Computed values

## OH-terminated α-cristobalite SiO2(101) with 4.9 single Si-OH groups per nm², gain peak (mostly the bend of OH bonded to Si; the lower in wavenumber of 2 such) in the infrared difference spectrum (after less before, reacting groups only, field normal to the surface, 20 cm-1 line width) of the step O-H* + SiMe3(NC4H8) → O-SiMe2(NC4H8)* + CH4, cell area 1.6 nm²
r2SCAN+rVV10 results
remark: not checked against measurements; the product may have lower forms
IR intensity increase ΔI per cell, as one line of the same peak height: 9.3 km/mol